DFT results

orthorhombic HO₁₀V₄ (Aem2); HSE06; calculated direct gap E_g^dir 2.14 eV; ρ_calc 3.09 g/cc
BeGeAs2 (I-42d); HSE06; calculated direct gap E_g^dir 1.69 eV
cooperite (platinum(II) sulfide); HSE06; calculated direct gap E_g^dir 1.82 eV; ρ_calc 10.13 g/cc; decomposition energy ΔE_d (compound minus competing phases) -197 meV/atom; vs measured: band gap = 0.64 eV (thermal gap), density = 10.04 g/cm³ (300 K)
cubic BaCrO₆RuSr (F4̄3m); r2SCAN; calculated direct gap E_g^dir 0.97 eV
tetragonal FeK₃O₂ (P4₁2₁2); HSE06; calculated direct gap E_g^dir 2.63 eV
orthorhombic CoNi₂S₆ (Pnnm); r2SCAN; calculated direct gap E_g^dir 0.21 eV
tetragonal Bi₄CaFr₄Sr₃ (P4̄2m); r²SCAN+rVV10; calculated direct gap E_g^dir 1.00 eV
hexagonal BaNaP (P6₃/mmc); HSEsol; calculated direct gap E_g^dir 1.42 eV; calculated fundamental gap including spin–orbit effects 1.19 eV; ρ_calc 3.84 g/cc; decomposition energy ΔE_d (compound minus competing phases) 60 meV/atom
monoclinic CuGeMnNaO₄ (P2/c); r²SCAN+U; calculated direct gap E_g^dir 1.54 eV
orthorhombic Al₂N₂O₃ScY (Cmcm); HSE06; calculated direct gap E_g^dir 3.77 eV
AgZn2AlO4 (I-42m); HSE06; calculated direct gap E_g^dir 2.43 eV
CoIr2Te4 (Fd-3m); HSE06; calculated direct gap E_g^dir 0.93 eV